Computed values

According to r²SCAN on r²SCAN+rVV10 geometries, one H2 molecule in CaMgSi$_{2}$O$_{6}$ in the amorphous state (remark: not checked against measurements; a learned potential made the glass) has a solution energy at the lowest site (from the free gas, negative if bound, median over 5 cells) of 0.07 eV.
At the r²SCAN on r²SCAN+rVV10 geometries level, one Ar atom in La$_{2}$Si$_{2}$O$_{7}$ in the amorphous state (remark: not checked against measurements; a learned potential made the glass) shows a solution energy at the lowest site (from the free gas, negative if bound, median over 5 cells) of 0.69 eV.
At the rev-vdW-DF2 on r²SCAN+rVV10 geometries level, one N2 molecule in Y$_{2}$Si$_{2}$O$_{7}$ in the amorphous state (remark: not checked against measurements; a learned potential made the glass) shows a solution energy at the lowest site (from the free gas, negative if bound, median over 5 cells) of 0.38 eV.
At the PBE0-D3(BJ) on r²SCAN+rVV10 geometries level, one Ne atom in amorphous ZnSnO3 (remark: not checked against measurements; a learned potential made the glass; in some cells the energy may include a settling of the glass, or a lower site may be missing) shows a solution energy at the lowest site (from the free gas, negative if bound, median over 3 cells) of 0.65 eV.
At the r²SCAN on r²SCAN+rVV10 geometries level, one N2 molecule in a-SiO_x with x = 1.5 (simulation cell: Si$_{44}$O$_{66}$) (remark: not checked against measurements; the glass is a bond-switching model; in some cells a lower site may be missing) shows a solution energy at the lowest site (from the free gas, negative if bound, median over 5 cells) of -0.06 eV.
According to rev-vdW-DF2 on r²SCAN+rVV10 geometries, one triplet O2 molecule in borosilicate glass with a 4:15 molar ratio of boron to silicon (model composition Si$_{30}$B$_{8}$O$_{72}$) (remark: not checked against measurements; the glass is a bond-switching model; the search can miss sites where the gas takes an electron or reacts) has a solution energy at the lowest site (from the free gas, negative if bound, median over 5 cells) of -0.27 eV.
At the rev-vdW-DF2 on r²SCAN+rVV10 geometries level, one triplet O2 molecule in HfAl$_{2}$O$_{5}$ in the amorphous state (remark: not checked against measurements; a learned potential made the glass; the search can miss sites where the gas takes an electron or reacts; in some cells the gas is partly an ion, which semilocal DFT favours, or some of the gas's spin passes to the glass) shows a solution energy at the lowest site (from the free gas, negative if bound, median over 5 cells) of 0.75 eV.
According to r²SCAN on r²SCAN+rVV10 geometries, one Ar atom in Sc$_{2}$O$_{3}$ in the amorphous state (remark: not checked against measurements; a learned potential made the glass) has a solution energy at the lowest site (from the free gas, negative if bound, median over 5 cells) of 2.24 eV.
According to rev-vdW-DF2 on r²SCAN+rVV10 geometries, one Kr atom in organosilicate glass (SiCOH) with one methyl group to each Si (modelled as Si22C22O33H66) (remark: not checked against measurements; the glass is a bond-switching model) has a solution energy at the lowest site (from the free gas, negative if bound, median over 5 cells) of -0.18 eV.
According to rev-vdW-DF2 on r²SCAN+rVV10 geometries, one N2 molecule in TiSi$_{2}$O$_{6}$ in the amorphous state (remark: not checked against measurements; a learned potential made the glass) has a solution energy at the lowest site (from the free gas, negative if bound, median over 5 cells) of -0.25 eV.